First-principles data

Formula	Symmetry	Case	Method	Remark	Result
Au1 Pd1	R-3m, rhombohedral	Ag_{Au}, 25% silver-substituted, +0.8% equibiaxial strain in (0001) ∥ cubic {111}	DFT (PBE)	doubtful	DOS within ~0.4 eV of EF 0.610 states/eV per atom
layered alpha-lithium aluminate(11-20) surface	-	14.0-Å-thick slab	rigid-ion Morse (force field)	-	surface formation energy 2.65 J m-2
iron(111) surface	Fm-3m, cubic	15.7-Å-thick slab	DFT (PBE)	doubtful	DOS within ~0.2 eV of EF 1.956 states/eV per atom
In3 N4 Nb1	Pm-3m, cubic	Nb_{In}[0], 32-atom cell, μi = μi(pure element)	SevenNet-l3i5 (machine-learned potential)	-	ΔEf -2.70 eV